Simulation summary

Within r2SCAN+rVV10, GaTeBr (Pnnm, orthorhombic) is found to have a shear modulus of 14 GPa and a Young's modulus of 34 GPa.
NdFeO3 (Pnma, orthorhombic) was studied in r2SCAN+U, where its shear modulus equals 86 GPa and its Young's modulus equals 222 GPa.
Within r2SCAN+rVV10, Mg3ZnIn8S16 (P2/m, monoclinic) is found to have a shear modulus of 28 GPa and a Young's modulus of 76 GPa.
InGa3Se5 (P1, triclinic) was studied in r2SCAN+rVV10, where its shear modulus equals 15 GPa and its Young's modulus equals 38 GPa.